Calculated properties

According to LDA, Bi2GeN2O2 [P-3m1] has a mean electron effective mass of 0.41 m_e. At the r2SCAN+D3(BJ) level, CH8N4O4Te [P-1] (ε_biax = +2% in the (100) plane, all other strains zero) shows a hole mass (harmonic mean over directions) of 2.892 m_e, an energy relative to the unstrained cell of 1.098 meV/atom and a mean in-plane stress, positive in tension of 0.955 GPa. According to HSE06, RuNiSmGe2 [I-4m2] (external pressure of 4.5 GPa) has a density of states within about 0.2 eV of the Fermi level of 0.398 states/eV per atom, a spin polarisation near the Fermi level of 38.47 % and a largest spin moment on one atom of 5.773 μB. At the PBEsol level, Al2CuIr [Cmme] shows a volume of 13.2 Å³/atom. According to PET-OMat-S (machine-learned potential), Mg4KAs3 [P4/mmm] (remark: without LO-TO splitting) has a highest zone-center phonon frequency of 298 cm-1. At the LDA level, AuCuK2C4 [P4/mmm] shows a lowest optical phonon at the zone centre (negative if imaginary) of 55.12 cm⁻¹. According to LDA, Ni5Lu [P6/mmm] has a density of states within about 0.2 eV of the Fermi level of 1.226 states/eV per atom, a spin polarisation near the Fermi level of -5.66 % and a largest spin moment on one atom of 0.186 μB. At the vdW-DF-C09 level, Pd3CuSr2P4 [P-4m2] (ε_biax = +3% in the (001) plane, all other strains zero) (remark: doubtful) shows a density of states within about 0.2 eV of the Fermi level of 0.406 states/eV per atom.